Within DFT (r2SCAN), triclinic copper selenite (CuSeO₃) (P-1) is found to have a heat of formation of -0.79 eV atom⁻¹. In the lab, CuSeO3 (phase not stated) shows a formation enthalpy of -386.9 kJ/mol (single crystal, 298.15 K, solution calorimetry).
Within r2SCAN+rVV10, orthorhombic Cs₄RbBr₅ (Immm) is found to have a heat of formation of -2.01 eV atom⁻¹.
Within r2SCAN+rVV10, Rb2HfS3 (Cmcm) is found to have a ⟨V_Bader⟩(Rb) of 29.0 Å3, a ⟨V_Bader⟩(Hf) of 13.6 Å3 and a ⟨V_Bader⟩(S) of 36.2 Å3.
rhombohedral YAg₃Se₃ (R-3) was studied in r2SCAN shifted to the HSE06 gap, where its refractive index for 589 nm light polarised normal to the c axis equals 3.02 and its refractive index at 589 nm for light polarized along c equals 3.38.
tetragonal Cd₂SnSiAs₄ (I-4) was studied in r2SCAN+rVV10 shifted to the HSE06 gap, where its refractive index for 589 nm light polarised normal to the c axis equals 4.32 and its refractive index at 589 nm for light polarized along c equals 4.42.
orthorhombic PtZnSi (Pnma) was studied in DFT (r2SCAN), where its width of the hyperbolic frequency range equals 0.00 eV and its average interband dielectric loss factor ε″ over the 800–2500 nm band equals 41.
Within DFT (r2SCAN), tetragonal CaMg₄Cu₂ (P4₂/mnm) is found to have an imaginary dielectric function ε_2 (interband only) at 3 eV of 4.7 and an imaginary dielectric function ε_2 (interband only) at 5 eV of 2.5.
Within DFT (r2SCAN), orthorhombic Tm₃Cu₄Si₄ (Immm) is found to have an absorption cross section per unit volume of a small sphere in water from 400 to 700 nm of 12 μm²/μm³ and an absorption cross section per unit volume of a small sphere in water from 700 to 1350 nm of 5.1 μm²/μm³.
Within r2SCAN+rVV10, orthorhombic Tl₂PdBr₃F (Amm2) is found to have a volume of 28.1 Å³ per atom.
orthorhombic RhPd₆Pt₅ (Immm) was studied in DFT (r2SCAN), where its volume equals 15.0 Å³ per atom.
monoclinic Cr₂Rh₆Pd (C2/m) was studied in DFT (r2SCAN), where its ⟨V_Bader⟩(Cr) equals 9.9 Å3, its ⟨V_Bader⟩(Rh) equals 15.0 Å3 and its ⟨V_Bader⟩(Pd) equals 15.1 Å3.
Ba2LaGaSe5 (P-1) was studied in r2SCAN+rVV10, where its modulus of rigidity equals 19.4 GPa, its E-modulus equals 49.3 GPa, its Poisson's ratio ν equals 0.27, its mass density equals 5.32 g/cm³, its bulk modulus B equals 35.8 GPa and its universal anisotropy factor A_U equals 0.44.
Within DFT (r2SCAN), Mg6PdZn5 (P2/m) is found to have a worst-axis resistivity scaling figure of merit ρ_0 × λ of 14.4 ×10⁻¹⁶ Ω m².
Within DFT (r2SCAN), Ca3MgS4 (P4/mmm) is found to have a modulus of rigidity of 44.7 GPa, an E-modulus of 109 GPa, a Poisson's ratio ν of 0.22, a mass density of 2.59 g/cm³, a bulk modulus B of 64.1 GPa and a universal anisotropy factor A_U of 0.15.
Within DFT (r2SCAN), rhombohedral AgAl₆ (R-3m) is found to have a V_zz at the Ag nucleus of 0.68 ×10²¹ V/m² and a (V_xx − V_yy)/V_zz at the Ag site of 0.00.
Within DFT (r2SCAN), rhombohedral Ba₂Pt₃O₈ (R-3m) is found to have a distance between the nearest platinum and oxygen atoms of 2.03 Å and a distance between the nearest barium and oxygen atoms of 2.51 Å.
tetragonal Mg₄Pt₁₅Sn (P4/mmm) was studied in DFT (r2SCAN), where its real part of the relative permittivity at 633 nm equals -6.3 and its imaginary part of the dielectric constant at a wavelength of 633 nm equals 30.
Within DFT (r2SCAN), tetragonal Y₂Ni₄ZnAs₃ (P-4m2) is found to have a bulk modulus of 136 GPa.
Within DFT (r2SCAN), orthorhombic Pd₄InSi (Pnma) is found to have a distance between the nearest palladium and silicon atoms of 2.40 Å and a distance between the nearest palladium and indium atoms of 2.64 Å.
Within DFT (r2SCAN), TiFe4Al8 (I4/mmm) is found to have an average interband dielectric loss factor ε″ over the 800–2500 nm band of 36.
Within DFT (r2SCAN), trigonal NiAgAs₂ (P-3m1) is found to have a volume of 17.1 Å³ per atom.
Within DFT (r2SCAN), orthorhombic Y₂ScGe₂ (Immm) is found to have a V_zz at the Y nucleus of -2.03 ×10²¹ V/m², a (V_xx − V_yy)/V_zz at the Y site of 0.80, a V_zz at the Sc nucleus of 3.33 ×10²¹ V/m², a (V_xx − V_yy)/V_zz at the Sc site of 0.33, an absolute value of the nuclear quadrupole coupling constant of scandium of 17.7 MHz and a highest Sc NQR frequency of 3.75 MHz.
Within DFT (r2SCAN), tetragonal ScMg₄Zr₂ (I4/mmm) is found to have a mean Bader charge on scandium atoms of 0.80 e, a mean Bader charge on magnesium atoms of 0.04 e and a mean Bader charge on zirconium atoms of -0.42 e.
Within DFT (r2SCAN), Sc6RhIr5 (Cmmm) is found to have a mean Bader charge on scandium atoms of 1.63 e, a mean Bader charge on rhodium atoms of -1.28 e and a mean Bader charge on iridium atoms of -1.70 e.
Rh2UO6 (P42/mnm) was studied in r2SCAN shifted to the HSE06 gap, where its refractive index for 589 nm light polarised normal to the c axis equals 3.14 and its refractive index at 589 nm for light polarized along c equals 3.13.
rhombohedral RbLiTl₂Cl₈ (R32) was studied in r2SCAN+rVV10 shifted to the HSE06 gap, where its refractive index for 589 nm light polarised normal to the c axis equals 1.94 and its refractive index at 589 nm for light polarized along c equals 1.86.
Within r2SCAN+rVV10, K4CeY3Se8 (R-3m) is found to have a mean Bader charge on potassium atoms of 0.80 e, a mean Bader charge on cerium atoms of 1.80 e, a mean Bader charge on yttrium atoms of 1.98 e and a mean Bader charge on selenium atoms of -1.37 e.
Ta4NbIn (C2/m) was studied in DFT (r2SCAN), where its unscreened plasma energy of the conduction electrons equals 3.53 eV, its unscreened plasma energy (minimum over polarisation directions) equals 2.91 eV, its energy of the lowest plasmon mode equals 20.28 eV, its solar absorptance of an opaque sample equals 40 %, its T_lum (film thickness 10 nm) equals 19 % and its width of the hyperbolic frequency range equals 0.00 eV.
monoclinic C₁₆H₁₈ClNO₂ (P2₁) was studied in r2SCAN+rVV10, where its effective mass of electrons along the crystallographic b axis equals 4.0 m_e, its electron effective mass along the a axis equals 4.0 m_e and its effective mass of electrons along the ab-plane normal equals 16 m_e.
Within DFT (r2SCAN), hexagonal HfNbRh₆ (P-6m2) is found to have an imaginary dielectric function ε_2 (interband only) at 3 eV of 26 and an imaginary dielectric function ε_2 (interband only) at 5 eV of 12.
rhombohedral cobalt(III) sulfide (Co₂S₃) (R-3c) was studied in DFT (r2SCAN), where its number of electrons in occupied 3d states per Co atom equals 7.7, its occupied Co 3d band center relative to the valence band maximum equals -2.48 eV, its number of electrons in occupied 3p states per S atom equals 4.5 and its occupied S 3p band center relative to the valence band maximum equals -4.56 eV.
tetragonal NiPdPtCu (P4mm) was studied in DFT (r2SCAN), where its volume equals 13.2 Å³ per atom.